DFT results

| compound | symmetry | case | theory | remark | surface formation energy [J/m^2] |
|---|---|---|---|---|---|
| manganese bismuth oxide (MnBiO₄) | Cmmm, No. 65 | (010) surface, 6.7 Å thick layer | r²SCAN+rVV10 | doubtful: it includes the strain energy of another functional's geometry | 1.01 |